Calculated properties

| compound | space group | case | functional | result |
|---|---|---|---|---|
| H4NiRb2 | #139 | (100) face, t_film = 8.8 Å | DFT-HSE06 | calculated minimum direct band gap 2.792 eV |
| InNi8Sn2 | #71 | (001) face, t_film = 10.9 Å | DFT-r2SCAN | surface energy γ 2.0 J/m2 |